- SrGd₀.₇₅Y₁.₂₅O₄ (Pnma), disordered solid solution: r2SCAN mean atomic volume 14.8 Å³/atom
- wurtzite ZnO (P63mc), vacancy of Zn next to a vacancy of Zn: r2SCAN (remark: the host may rearrange around v_Zn–v_Zn(-1)) metastable (-/2-) charge transition level above the VBM 0.48 eV
- B1 lanthanum monoselenide, (110) surface, LaSe termination above LaSe: r²SCAN+rVV10 half the trace of the surface stress tensor (tensile positive) 0.9 N/m
- V₂O₃(SeO₄)₂ (C2/c), F at the O position, frac. coords [0.15, 0.12, 0.91], Wyckoff symbol 8f: DD-RSH-CAM (+/0) charge transition level above the VBM 1.58 eV, (+/0) charge transition level below the CBM 3.87 eV
- alpha-beryllium iodide, O at the I position, atomic chemical potentials pinned by the products of host decomposition: r²SCAN+rVV10 with HSE06 band edges (remark: further charges may be stable) formation energy at the VBM for charge state 0 3.05 eV, formation energy at the VBM for charge state -1 4.90 eV
- Ca-Rh-Zn-Ga compound Ca₂Rh₄ZnGa₃ (P4̄m2), (100) surface, CaRh₂ZnGa termination above CaRh₂Ga₂: r2SCAN WF 3.99 eV
- Cd₄SeS₃ (R3m), S-on-Cd antisite, 3a site (0, 0, 0.5), most favorable growth conditions for the defect: r²SCAN+rVV10 with HSE06 band edges (remark: further charges may be stable) formation energy at the VBM for charge state +2 2.05 eV, formation energy at the VBM for charge state +1 1.88 eV, formation energy at the VBM for charge state 0 2.27 eV, formation energy at the VBM for charge state -1 3.63 eV, formation energy at the VBM for charge state -2 5.28 eV
- magnesium scandium sulfide thiospinel, (111) surface, half a plane of Sc termination above Mg: r2SCAN calculated surface gap 1.55 eV